DFT results

DFT-PBEsol gives orthorhombic B2CoFe (Pmn2_1) (-3% uniaxial strain parallel to [010]) a density of states within about 0.2 eV of the Fermi level of 0.686 states/eV per atom, a spin polarisation near the Fermi level of -77.26 %, a largest spin moment on one atom of 1.034 μB and a uniaxial stress, positive in tension of -8.048 GPa. DFT (LDA) predicts that TiS (P63/mmc) (-1% uniaxial strain along [0001]) has a calculated band gap of 0.00 eV. PET-OMat-S (machine-learned potential) gives tetragonal Co4Ge7Hf4 (I4/mmm) a volume of 15.1 Å³ per atom. DFT-PBEsol predicts that orthorhombic B4MnNb (Pmmm) (+3% uniaxial deformation along [010], cell otherwise fixed) has a net moment of 0.00 μB per atom.